Relaxed structures from a DFT study of F on C's site next to a vacancy of C in SiC (P63mc)

They can include metastable forms and reference structures, such as a clean host or a free molecule. Learned potentials proposed many of the starting structures, and made any amorphous part.

A periodic cell (C78FSi80, charge +2, net moment 1 μB), relaxed in HSE06:
159
Lattice="-6.1558 10.6622 0 7.6948 -2.6655 -10.0772 -12.3116 -5.3311 0" pbc="T T T"
Si -1.539 -2.67 -10.072
Si 1.545 -2.669 -10.071
Si -3.076 0 -10.073
Si 0.001 -0.001 -10.069
C -9.231 -0.024 -8.278
C -7.668 2.67 -8.275
C -3.115 -5.383 -8.197
C -6.2 -5.308 -8.194
C -7.708 -2.65 -8.198
C -4.625 -2.668 -8.19
C -1.555 -2.679 -8.187
C 1.52 -2.666 -8.185
C 4.573 -2.639 -8.194
C -6.154 -0.002 -8.202
C -3.079 0.004 -8.189
C -0.01 0.007 -8.185
C 3.057 0.015 -8.189
Si -9.277 1.802 -8.191
C -4.622 2.662 -8.194
C -1.535 2.681 -8.191
C 1.531 2.693 -8.19
C -6.175 5.317 -8.187
C -3.084 5.334 -8.19
C 0.02 5.387 -8.2
Si -3.095 -3.558 -7.556
Si -0.017 -3.567 -7.559
Si -6.175 -3.519 -7.556
Si -7.693 -0.869 -7.577
Si -4.613 -0.885 -7.558
Si -1.547 -0.889 -7.557
Si 1.522 -0.884 -7.559
Si 4.577 -0.865 -7.553
Si -6.161 1.765 -7.575
Si -3.078 1.782 -7.557
Si -0.002 1.789 -7.559
Si 3.065 1.795 -7.564
Si -7.711 4.41 -7.568
Si -4.627 4.434 -7.561
Si -1.547 4.452 -7.556
Si 1.552 4.474 -7.57
Si -3.117 7.103 -7.555
Si -4.695 -6.089 -7.506
Si -0.156 7.108 -7.508
F -9.88 2.153 -6.714
C -7.711 -6.21 -5.665
C -3.086 -3.573 -5.669
C -9.239 -3.536 -5.671
C -6.167 -3.538 -5.666
C -7.689 -0.861 -5.677
C -4.606 -0.894 -5.662
C -1.538 -0.889 -5.666
C 1.53 -0.892 -5.668
C -10.729 -0.804 -5.67
C -6.167 1.759 -5.674
C -3.078 1.777 -5.662
C 0.011 1.801 -5.666
C -7.742 4.359 -5.669
C -4.623 4.432 -5.668
C -1.529 4.448 -5.665
C -6.176 7.079 -5.669
C -3.091 7.103 -5.668
C -12.339 1.792 -5.648
C -10.8 4.457 -5.647
Si 0 0.01 -5.051
Si 3.059 0.013 -5.05
Si -4.637 7.986 -5.052
Si -6.198 -5.3 -5.024
Si -4.617 -2.667 -5.037
Si -1.546 -2.672 -5.05
Si -10.758 -2.627 -5.049
Si -7.708 -2.647 -5.042
Si -12.308 -0.003 -5.028
Si -9.168 0.044 -4.958
Si -6.137 -0.009 -5.038
Si -3.069 0.001 -5.034
Si -7.69 2.586 -4.958
Si -10.916 2.747 -4.962
Si -4.62 2.662 -5.038
Si -1.537 2.664 -5.036
Si -9.228 5.324 -5.027
Si -6.174 5.293 -5.046
Si -3.082 5.324 -5.044
Si -1.588 8.017 -5.025
C -9.229 -5.327 -3.168
C -7.695 -2.654 -3.158
C -4.616 -2.668 -3.151
C -10.769 -2.647 -3.166
C 0.007 -0.003 -3.164
C -13.854 2.666 -3.153
C -4.618 2.66 -3.151
C -12.311 5.333 -3.153
C -6.166 5.315 -3.162
C -3.072 5.319 -3.162
C -7.703 7.989 -3.167
C -4.618 7.983 -3.17
C -12.307 0.004 -3.15
C -9.222 0 -3.102
C -6.151 -0.001 -3.147
C -3.067 0.001 -3.139
C -10.768 2.662 -3.136
C -7.688 2.654 -3.103
C -1.533 2.656 -3.141
C -9.234 5.322 -3.149
Si -10.767 -4.432 -2.562
Si -4.618 6.197 -2.551
Si -6.159 8.873 -2.562
Si -7.689 -4.43 -2.541
Si -12.311 -1.778 -2.522
Si -9.232 -1.784 -2.508
Si -6.152 -1.776 -2.518
Si -3.077 -1.779 -2.524
Si -13.855 0.883 -2.524
Si -10.773 0.876 -2.499
Si -7.679 0.88 -2.479
Si -4.61 0.886 -2.516
Si -1.517 0.875 -2.506
Si -3.075 3.543 -2.523
Si -15.398 3.555 -2.545
Si -12.331 3.566 -2.509
Si -9.222 3.558 -2.498
Si -6.146 3.551 -2.505
Si -10.769 6.222 -2.518
Si -7.692 6.218 -2.524
C -10.731 -4.429 -0.68
C -15.386 3.55 -0.656
C -13.812 6.233 -0.659
C -4.609 6.174 -0.665
C -6.147 8.84 -0.681
C -12.309 -1.779 -0.626
C -9.234 -1.783 -0.614
C -6.154 -1.776 -0.622
C -13.849 0.883 -0.632
C -10.772 0.889 -0.617
C -7.689 0.884 -0.6
C -4.607 0.888 -0.621
C -1.483 0.854 -0.569
C -3.069 3.535 -0.627
C -12.309 3.553 -0.627
C -9.234 3.554 -0.617
C -6.154 3.552 -0.615
C -10.764 6.219 -0.627
C -7.692 6.22 -0.627
C -9.232 8.884 -0.627
Si -15.334 5.35 -0.091
Si -4.607 7.934 -0.094
Si -10.775 -2.673 -0.022
Si -7.691 -2.665 -0.002
Si -12.312 -0.001 -0.003
Si -3.07 -0.006 -0.009
Si -13.848 2.659 -0.015
Si -4.617 2.664 0
Si -1.529 2.657 -0.009
Si -18.354 5.264 -0.04
Si -12.297 5.332 -0.007
Si -9.23 5.334 -0.002
Si -6.156 5.328 -0.006
Si -3.071 5.315 -0.014
Si -10.773 7.995 -0.005
Si -7.694 8 -0.028

A periodic cell (C78FSi80, charge +1), relaxed in HSE06:
159
Lattice="-6.1558 10.6622 0 7.6948 -2.6655 -10.0772 -12.3116 -5.3311 0" pbc="T T T"
Si -0.042 -5.373 -10.051
Si 1.516 -2.683 -10.073
Si 3.068 -0.001 -10.075
Si -7.787 2.541 -10.059
Si -4.656 2.643 -10.061
Si 1.539 2.675 -10.073
Si -3.107 5.315 -10.068
C -6.181 -5.327 -8.197
C -3.116 -5.338 -8.195
C -7.698 -2.666 -8.196
C -4.61 -2.683 -8.194
C -1.546 -2.675 -8.188
C 1.511 -2.682 -8.185
C 4.589 -2.656 -8.196
C -6.097 -0.071 -8.199
C -3.065 -0.005 -8.188
C 0.003 0.014 -8.187
C 3.063 0.005 -8.188
C -9.144 0.099 -8.227
C -4.66 2.641 -8.173
C -1.542 2.677 -8.19
C 1.551 2.721 -8.187
C -6.223 5.264 -8.162
C -3.1 5.32 -8.18
C 0.028 5.381 -8.208
F -11.096 2.826 -8.071
Si -8.404 2.036 -7.764
Si -0.031 -3.595 -7.552
Si -6.167 -3.524 -7.556
Si -3.084 -3.547 -7.555
Si -7.67 -0.876 -7.575
Si -4.591 -0.916 -7.56
Si -1.532 -0.886 -7.559
Si 1.524 -0.891 -7.561
Si 4.587 -0.874 -7.55
Si -3.09 1.773 -7.553
Si 0.01 1.803 -7.562
Si 3.074 1.795 -7.564
Si -1.547 4.446 -7.558
Si 1.617 4.538 -7.572
Si -3.119 7.094 -7.557
Si -4.651 -6.017 -7.48
Si -6.148 1.668 -7.476
Si -4.657 4.413 -7.541
Si -0.159 7.061 -7.501
Si -7.798 4.363 -7.44
C -7.695 -6.215 -5.667
C -6.157 -3.552 -5.662
C -3.081 -3.553 -5.66
C -9.228 -3.544 -5.673
C -7.674 -0.884 -5.673
C -4.607 -0.899 -5.661
C -1.534 -0.886 -5.662
C 1.539 -0.884 -5.667
C -10.744 -0.849 -5.684
C -12.29 1.793 -5.681
C -9.144 1.832 -5.741
C -3.062 1.779 -5.659
C 0.013 1.792 -5.666
C -10.774 4.463 -5.66
C -1.525 4.455 -5.67
C -6.155 7.109 -5.663
C -3.071 7.11 -5.669
C -6.101 1.758 -5.586
C -4.618 4.439 -5.647
C -7.691 4.481 -5.571
Si -10.756 -2.633 -5.069
Si 0.002 0.009 -5.058
Si 3.076 0.011 -5.055
Si -9.192 0.056 -5.088
Si -10.696 2.661 -5.092
Si -1.529 2.674 -5.054
Si -4.618 7.996 -5.059
Si -6.174 -5.318 -5.019
Si -7.695 -2.654 -5.038
Si -4.618 -2.666 -5.03
Si -1.539 -2.667 -5.048
Si -12.289 0.002 -5.047
Si -6.139 -0.011 -5.013
Si -3.079 -0.001 -5.049
Si -13.847 2.674 -5.042
Si -7.659 2.675 -5.006
Si -4.594 2.662 -5.01
Si -6.149 5.344 -5.012
Si -3.077 5.331 -5.041
Si -9.221 5.351 -4.996
C -9.235 -5.339 -3.173
C -10.767 -2.643 -3.18
C -12.302 0.006 -3.164
C -9.222 0.013 -3.172
C -3.092 -0.004 -3.156
C -13.836 2.658 -3.174
C -10.758 2.667 -3.185
C -1.538 2.679 -3.162
C -3.073 5.332 -3.154
C -7.706 7.991 -3.156
C -4.615 7.986 -3.178
C -7.701 -2.675 -3.142
C -4.627 -2.672 -3.14
C -6.158 -0.017 -3.126
C -0.007 0.002 -3.141
C -7.68 2.669 -3.119
C -4.607 2.669 -3.125
C -12.323 5.331 -3.138
C -9.25 5.336 -3.122
C -6.15 5.336 -3.129
Si -10.749 -4.415 -2.589
Si -1.578 0.909 -2.575
Si -15.382 3.535 -2.559
Si -6.154 8.848 -2.578
Si -7.716 -4.454 -2.497
Si -12.306 -1.769 -2.536
Si -9.229 -1.762 -2.531
Si -6.169 -1.789 -2.499
Si -3.092 -1.782 -2.524
Si -13.845 0.886 -2.529
Si -10.758 0.894 -2.536
Si -7.693 0.89 -2.512
Si -4.63 0.887 -2.512
Si -12.301 3.546 -2.532
Si -9.228 3.55 -2.515
Si -6.15 3.559 -2.501
Si -3.079 3.561 -2.515
Si -10.789 6.217 -2.498
Si -7.698 6.214 -2.511
Si -4.612 6.215 -2.518
C -10.782 -4.428 -0.685
C -15.381 3.49 -0.704
C -12.315 -1.781 -0.637
C -9.248 -1.786 -0.626
C -6.188 -1.803 -0.602
C -13.846 0.873 -0.636
C -10.772 0.887 -0.635
C -7.703 0.884 -0.616
C -4.633 0.881 -0.616
C -1.576 0.895 -0.644
C -12.309 3.541 -0.635
C -3.081 3.55 -0.621
C -9.237 3.554 -0.621
C -6.159 3.56 -0.609
C -13.914 6.175 -0.584
C -10.803 6.209 -0.606
C -7.704 6.227 -0.617
C -4.62 6.214 -0.631
C -9.253 8.879 -0.625
C -6.153 8.862 -0.65
Si -0.012 -0.002 -0.495
Si -10.785 -2.663 -0.013
Si -12.308 0 -0.009
Si -9.24 -0.006 -0.003
Si -3.111 -0.015 -0.012
Si -13.839 2.645 -0.01
Si -16.891 2.654 -0.007
Si -10.772 2.662 -0.001
Si -7.699 2.666 0.001
Si -1.541 2.684 -0.015
Si -9.249 5.33 -0.001
Si -3.078 5.332 -0.005
Si -7.713 8.001 -0.017

A periodic cell (C78FSi80, net moment 1 μB), relaxed in HSE06:
159
Lattice="-6.1558 10.6622 0 7.6948 -2.6655 -10.0772 -12.3116 -5.3311 0" pbc="T T T"
Si -6.144 -5.351 -10.066
Si -4.62 -2.674 -10.071
Si -1.547 -2.675 -10.062
Si 1.542 -2.666 -10.064
Si 4.632 -2.665 -10.067
Si -3.085 0.006 -10.067
Si -0.005 0.001 -10.063
Si -4.602 2.675 -10.075
Si -1.531 2.678 -10.072
C -9.203 -0.049 -8.301
Si -9.234 1.78 -8.27
C -7.624 2.653 -8.298
C -3.167 -5.456 -8.19
C -6.219 -5.302 -8.184
C -7.704 -2.657 -8.199
C -4.629 -2.682 -8.184
C -1.575 -2.701 -8.179
C 1.507 -2.667 -8.18
C 4.547 -2.624 -8.186
C -6.145 -0.013 -8.197
C -3.078 0.009 -8.181
C -0.021 0.009 -8.179
C 3.032 0.029 -8.192
C -4.604 2.669 -8.189
C -1.523 2.71 -8.186
C 1.528 2.713 -8.192
C -6.186 5.309 -8.185
C -3.082 5.345 -8.188
C 0.048 5.47 -8.195
Si -3.122 -3.621 -7.558
Si -0.029 -3.577 -7.559
Si -6.179 -3.543 -7.552
Si -7.686 -0.881 -7.575
Si -4.608 -0.898 -7.554
Si -1.556 -0.901 -7.555
Si 1.511 -0.883 -7.559
Si 4.555 -0.852 -7.561
Si -6.139 1.759 -7.574
Si -3.062 1.795 -7.553
Si 0.001 1.804 -7.559
Si 3.059 1.808 -7.566
Si -7.735 4.378 -7.572
Si -4.623 4.439 -7.558
Si -1.512 4.505 -7.557
Si 1.559 4.516 -7.575
Si -3.109 7.117 -7.554
Si -4.807 -6.303 -7.501
Si -0.038 7.31 -7.504
F -9.829 2.139 -6.819
C -7.723 -6.203 -5.669
C -3.091 -3.599 -5.669
C -9.241 -3.528 -5.674
C -6.171 -3.545 -5.659
C -7.679 -0.873 -5.68
C -4.593 -0.905 -5.657
C -1.536 -0.895 -5.665
C 1.524 -0.894 -5.67
C -10.699 -0.757 -5.677
C -6.128 1.752 -5.678
C -3.06 1.78 -5.658
C 0.023 1.816 -5.668
C -7.759 4.304 -5.671
C -4.62 4.431 -5.666
C -1.517 4.46 -5.664
C -6.188 7.062 -5.67
C -3.099 7.107 -5.666
C -12.36 1.816 -5.625
C -10.824 4.438 -5.62
Si -1.558 -2.688 -5.058
Si -10.745 -2.585 -5.06
Si 0.001 0.017 -5.055
Si 3.058 0.017 -5.057
Si -6.197 5.263 -5.054
Si -4.643 7.977 -5.059
Si -6.19 -5.319 -5.026
Si -4.617 -2.684 -5.039
Si -7.705 -2.641 -5.048
Si -12.292 0.039 -5.041
Si -6.13 -0.016 -5.047
Si -3.063 0 -5.033
Si -9.111 0.168 -4.978
Si -7.736 2.472 -4.979
Si -4.612 2.658 -5.043
Si -1.525 2.677 -5.038
Si -9.253 5.28 -5.039
Si -3.077 5.33 -5.049
Si -1.58 8.02 -5.027
Si -10.885 2.706 -4.884
C -9.23 -5.322 -3.177
C -10.77 -2.633 -3.178
C -7.701 -2.644 -3.16
C 0.009 -0.001 -3.172
C -4.62 2.66 -3.151
C -6.174 5.31 -3.168
C -3.071 5.318 -3.165
C -7.711 7.986 -3.177
C -4.623 7.979 -3.181
C -4.618 -2.669 -3.149
C -12.305 0.012 -3.148
C -9.226 0.023 -3.103
C -6.151 0.001 -3.147
C -3.063 0.003 -3.135
C -7.703 2.647 -3.105
C -13.866 2.673 -3.145
C -1.53 2.657 -3.14
C -12.321 5.34 -3.146
C -9.238 5.316 -3.147
C -10.813 2.689 -3.036
Si -10.762 -4.42 -2.578
Si -15.403 3.556 -2.551
Si -4.622 6.19 -2.562
Si -6.164 8.867 -2.577
Si -7.689 -4.421 -2.546
Si -12.31 -1.767 -2.521
Si -9.238 -1.763 -2.516
Si -6.155 -1.774 -2.519
Si -3.079 -1.779 -2.522
Si -13.853 0.89 -2.525
Si -10.777 0.895 -2.485
Si -7.686 0.883 -2.475
Si -4.611 0.887 -2.514
Si -1.509 0.875 -2.494
Si -6.164 3.545 -2.515
Si -3.075 3.542 -2.522
Si -12.347 3.576 -2.48
Si -9.239 3.553 -2.487
Si -10.773 6.217 -2.518
Si -7.701 6.215 -2.527
C -10.712 -4.424 -0.716
C -15.388 3.548 -0.663
C -13.804 6.241 -0.667
C -4.606 6.161 -0.679
C -6.142 8.823 -0.715
C -12.312 -1.783 -0.624
C -9.243 -1.782 -0.613
C -6.156 -1.773 -0.62
C -1.458 0.839 -0.556
C -13.849 0.882 -0.63
C -10.778 0.887 -0.598
C -7.694 0.884 -0.59
C -4.607 0.89 -0.619
C -3.068 3.527 -0.628
C -12.328 3.566 -0.598
C -9.235 3.561 -0.6
C -6.163 3.554 -0.619
C -10.762 6.223 -0.624
C -7.693 6.231 -0.625
C -9.231 8.89 -0.626
Si -15.321 5.355 -0.105
Si -4.607 7.92 -0.109
Si -10.785 -2.692 -0.01
Si -7.698 -2.663 -0.001
Si -13.854 2.66 -0.004
Si -4.623 2.668 -0.001
Si -18.292 5.23 -0.036
Si -6.16 5.333 -0.008
Si -3.068 5.308 -0.012
Si -10.77 8.001 -0.001
Si -7.683 8.021 -0.015

A periodic cell (C78FSi80, charge +1), relaxed in HSE06:
159
Lattice="-6.1558 10.6622 0 7.6948 -2.6655 -10.0772 -12.3116 -5.3311 0" pbc="T T T"
Si -4.683 -7.85 -10.057
Si -7.704 -2.656 -10.069
Si 1.538 2.694 -10.07
Si -0.002 5.374 -10.064
Si -9.25 0.051 -10.045
C -6.132 -5.449 -8.225
C -7.674 -2.684 -8.183
C -4.602 -2.721 -8.203
C -1.532 -2.657 -8.194
C 1.506 -2.659 -8.191
C 4.518 -2.678 -8.198
C -6.157 -0.008 -8.192
C -3.081 -0.004 -8.193
C 0 0.017 -8.191
C 3.064 0.009 -8.191
C -9.244 0.072 -8.159
C -7.665 2.693 -8.193
C -4.604 2.664 -8.194
C -1.532 2.683 -8.19
C 1.545 2.7 -8.181
C -6.139 5.345 -8.195
C -3.084 5.333 -8.194
C 0.004 5.384 -8.175
F -2.781 -5.138 -8.063
Si -10.964 3.596 -7.769
Si -6.133 -3.662 -7.57
Si -7.703 -0.884 -7.552
Si -4.622 -0.896 -7.56
Si -1.531 -0.86 -7.559
Si 1.534 -0.881 -7.561
Si 4.602 -0.911 -7.58
Si -6.127 1.766 -7.555
Si -3.067 1.781 -7.563
Si 0.009 1.8 -7.561
Si 3.078 1.783 -7.563
Si -4.585 4.433 -7.553
Si -1.534 4.466 -7.555
Si -3.124 7.108 -7.556
Si 0.006 -3.539 -7.542
Si -3.051 -3.396 -7.493
Si -7.499 4.364 -7.478
Si 1.539 4.488 -7.545
Si -0.102 7.16 -7.482
Si -9.239 1.891 -7.447
C -7.701 -6.244 -5.682
C -9.234 -3.561 -5.665
C -6.142 -3.601 -5.68
C -3.075 -3.578 -5.668
C -7.688 -0.911 -5.662
C -4.622 -0.911 -5.674
C -1.545 -0.896 -5.669
C 1.533 -0.89 -5.668
C -6.148 1.767 -5.663
C -3.083 1.768 -5.671
C -0.002 1.78 -5.665
C -10.765 4.335 -5.748
C -7.678 4.429 -5.66
C -4.619 4.439 -5.661
C -1.551 4.439 -5.664
C -6.161 7.107 -5.654
C -3.1 7.105 -5.657
C -10.775 -0.883 -5.648
C -12.355 1.742 -5.592
C -9.197 1.749 -5.577
Si -6.129 -5.399 -5.097
Si -7.679 -2.694 -5.064
Si -3.089 -0.009 -5.051
Si -0.004 -0.001 -5.053
Si 3.086 -0.014 -5.062
Si -1.549 2.666 -5.058
Si 1.541 2.668 -5.054
Si -9.273 5.267 -5.09
Si -4.633 -2.687 -5.043
Si -1.532 -2.667 -5.021
Si -9.218 -0.019 -5.027
Si -6.157 -0.014 -5.042
Si -10.779 2.627 -5.015
Si -7.68 2.639 -5.001
Si -4.614 2.66 -5.036
Si -6.141 5.339 -5.016
Si -3.083 5.335 -5.033
Si -0.018 5.317 -5.023
Si -4.623 8.004 -5.026
Si -1.56 7.986 -5.018
C -9.224 -5.342 -3.172
C -7.679 -2.68 -3.168
C -4.617 -2.675 -3.16
C -6.158 -0.003 -3.154
C -3.096 -0.006 -3.173
C -0.014 0.007 -3.168
C -4.622 2.669 -3.151
C -1.557 2.672 -3.175
C -12.302 5.309 -3.18
C -9.236 5.321 -3.182
C -10.772 -2.663 -3.135
C -12.319 -0.004 -3.135
C -9.228 -0.004 -3.139
C -10.775 2.65 -3.127
C -13.865 2.667 -3.131
C -7.683 2.674 -3.128
C -6.156 5.34 -3.139
C -3.088 5.34 -3.143
C -7.697 8.005 -3.14
C -4.631 8.012 -3.133
Si -10.767 -4.476 -2.584
Si -12.35 -1.77 -2.565
Si -9.195 -1.769 -2.568
Si -1.569 0.895 -2.557
Si -7.68 -4.459 -2.546
Si -6.149 -1.78 -2.528
Si -3.086 -1.775 -2.523
Si -13.861 0.891 -2.512
Si -10.774 0.882 -2.516
Si -7.689 0.893 -2.516
Si -4.624 0.892 -2.523
Si -12.314 3.546 -2.519
Si -15.395 3.555 -2.51
Si -9.237 3.553 -2.519
Si -6.151 3.565 -2.505
Si -3.091 3.563 -2.52
Si -10.774 6.205 -2.538
Si -7.703 6.224 -2.521
Si -4.621 6.238 -2.5
Si -6.165 8.91 -2.492
C -10.755 -4.446 -0.679
C -1.605 0.917 -0.7
C -12.337 -1.776 -0.639
C -9.21 -1.761 -0.637
C -6.16 -1.772 -0.63
C -13.851 0.889 -0.616
C -10.775 0.888 -0.621
C -7.701 0.899 -0.622
C -4.638 0.9 -0.631
C -15.394 3.571 -0.613
C -12.315 3.555 -0.623
C -9.234 3.567 -0.623
C -6.157 3.577 -0.616
C -3.09 3.574 -0.631
C -13.843 6.219 -0.639
C -10.772 6.222 -0.638
C -7.695 6.249 -0.622
C -4.621 6.259 -0.604
C -9.246 8.895 -0.631
C -6.165 8.964 -0.577
Si -10.772 -2.66 -0.482
Si -7.676 -2.678 -0.016
Si -12.31 0.005 -0.014
Si -9.236 0.024 -0.01
Si -6.165 0.007 -0.002
Si -3.107 0.005 -0.007
Si -1.579 2.646 -0.003
Si -13.854 2.67 -0.003
Si -10.773 2.676 -0.006
Si -7.694 2.684 -0.002
Si -4.625 2.678 0
Si -15.376 5.34 -0.01
Si -12.302 5.33 -0.009
Si -9.229 5.348 -0.003
Si -10.773 7.998 -0.008

A periodic cell (C78FSi80, net moment 1 μB), relaxed in HSE06:
159
Lattice="-6.1558 10.6622 0 7.6948 -2.6655 -10.0772 -12.3116 -5.3311 0" pbc="T T T"
Si -6.141 -5.352 -10.059
Si -4.593 -2.687 -10.056
Si 4.6 -2.669 -10.069
Si -9.229 0.011 -10.068
Si 4.62 2.657 -10.074
Si 0.006 5.363 -10.059
Si -2.912 -5.46 -10.042
C -6.165 -5.444 -8.197
C -7.685 -2.69 -8.185
C -1.568 -2.666 -8.183
C 1.491 -2.665 -8.192
C 4.508 -2.679 -8.187
C -4.659 -2.587 -8.174
C -9.241 0.028 -8.18
C -6.165 0.008 -8.194
C -3.079 0.015 -8.185
C -0.008 0.014 -8.194
C 3.048 0.007 -8.193
C -7.635 2.605 -8.233
C -4.6 2.662 -8.196
C -1.526 2.689 -8.19
C 1.538 2.691 -8.187
C -6.118 5.338 -8.219
C -3.08 5.324 -8.189
C 0.013 5.396 -8.169
F -3.517 -4.808 -7.777
Si -7.675 4.395 -7.769
Si -11.042 3.742 -7.681
Si -6.134 -3.619 -7.555
Si -0.026 -3.56 -7.557
Si -7.69 -0.893 -7.553
Si -1.538 -0.864 -7.556
Si 1.52 -0.888 -7.562
Si 4.571 -0.91 -7.571
Si -4.647 -0.839 -7.552
Si -6.128 1.767 -7.564
Si -3.062 1.794 -7.556
Si 0.004 1.794 -7.558
Si 3.071 1.78 -7.561
Si -4.61 4.434 -7.563
Si -3.14 7.097 -7.556
Si -9.164 1.815 -7.516
Si -1.531 4.469 -7.547
Si 1.533 4.475 -7.545
Si -0.109 7.179 -7.455
Si -3.139 -3.278 -7.428
C -7.73 4.454 -5.793
C -7.711 -6.25 -5.676
C -9.233 -3.564 -5.667
C -6.141 -3.589 -5.666
C -10.778 -0.891 -5.652
C -7.69 -0.906 -5.663
C -4.63 -0.876 -5.657
C -1.544 -0.881 -5.662
C 1.528 -0.893 -5.667
C -6.159 1.782 -5.672
C -3.077 1.781 -5.658
C 0.001 1.78 -5.663
C -10.785 4.327 -5.747
C -4.63 4.44 -5.67
C -1.551 4.433 -5.652
C -6.176 7.112 -5.665
C -3.106 7.099 -5.657
C -3.083 -3.501 -5.603
C -12.359 1.726 -5.575
C -9.224 1.752 -5.637
Si -6.146 -5.39 -5.092
Si 3.079 -0.016 -5.054
Si -7.7 2.685 -5.071
Si -9.266 5.302 -5.128
Si -6.187 5.326 -5.084
Si -7.685 -2.69 -5.05
Si -4.638 -2.652 -5.012
Si -1.532 -2.646 -5.003
Si -9.228 -0.021 -5.033
Si -6.166 0.008 -5.036
Si -3.086 0.005 -5.037
Si -0.003 0.003 -5.044
Si -10.789 2.616 -5.011
Si -4.621 2.668 -5.04
Si -1.536 2.664 -5.027
Si 1.543 2.662 -5.04
Si -3.093 5.325 -5.034
Si -0.017 5.296 -4.996
Si -4.636 7.994 -5.035
Si -1.568 7.976 -5.014
C -9.219 -5.352 -3.172
C -10.757 -2.677 -3.153
C -7.681 -2.679 -3.161
C -6.16 0.004 -3.15
C -3.084 -0.001 -3.152
C -0.001 0.003 -3.159
C -7.693 2.678 -3.171
C -4.616 2.667 -3.151
C -12.298 5.304 -3.183
C -9.24 5.324 -3.202
C -6.17 5.329 -3.177
C -4.622 -2.663 -3.139
C -12.307 -0.037 -3.106
C -9.23 -0.01 -3.148
C -13.856 2.648 -3.134
C -10.77 2.642 -3.131
C -1.525 2.665 -3.13
C -3.083 5.326 -3.145
C -7.686 8.01 -3.123
C -4.629 7.998 -3.142
Si -10.751 -4.459 -2.56
Si -7.678 -4.461 -2.544
Si -12.279 -1.81 -2.462
Si -9.217 -1.788 -2.528
Si -6.154 -1.775 -2.521
Si -3.08 -1.774 -2.511
Si -13.849 0.868 -2.505
Si -10.77 0.87 -2.504
Si -7.698 0.895 -2.528
Si -4.621 0.892 -2.519
Si -1.544 0.886 -2.527
Si -15.388 3.537 -2.523
Si -12.31 3.538 -2.521
Si -9.235 3.557 -2.533
Si -6.157 3.56 -2.528
Si -3.073 3.551 -2.512
Si -10.771 6.208 -2.542
Si -7.703 6.22 -2.534
Si -4.627 6.217 -2.524
Si -6.151 8.905 -2.494
C -10.716 -4.493 -0.697
C -9.185 -1.774 -0.641
C -6.133 -1.77 -0.635
C -13.835 0.859 -0.614
C -10.766 0.882 -0.612
C -7.699 0.896 -0.627
C -4.623 0.894 -0.625
C -1.558 0.89 -0.641
C -15.374 3.52 -0.638
C -12.306 3.545 -0.626
C -9.229 3.565 -0.632
C -6.154 3.565 -0.631
C -3.064 3.552 -0.621
C -13.831 6.21 -0.643
C -10.765 6.217 -0.64
C -7.691 6.241 -0.627
C -4.618 6.226 -0.622
C -9.231 8.89 -0.62
C -6.145 8.935 -0.572
C -12.228 -1.84 -0.527
Si -12.284 -5.228 -0.025
Si -7.655 -2.664 -0.023
Si -9.234 -0.006 -0.006
Si -6.162 0.004 -0.003
Si -13.839 2.644 -0.005
Si -10.765 2.667 -0.002
Si -7.693 2.675 -0.008
Si -4.616 2.671 -0.003
Si -15.357 5.284 -0.035
Si -12.297 5.323 -0.01
Si -9.225 5.343 -0.005
Si -6.157 5.343 -0.001
Si -10.764 7.994 -0.004
